Calculations on a two-dimensional structure of H2MgO2 with PBEsol yield a mean 2D Young's modulus of 66.42 N/m. Calculations on a two-dimensional structure of C4GeSn3 with SevenNet-0 (machine-learned potential) yield a mean 2D Young's modulus of 76.48 N/m. Calculations on a two-dimensional structure of Al5InS2Se3Te with SevenNet-0 (machine-learned potential) yield a mean 2D Young's modulus of 51.40 N/m. Calculations on a two-dimensional structure of MoSTe with r2SCAN+D3(BJ) yield a mean 2D Young's modulus of 108.1 N/m.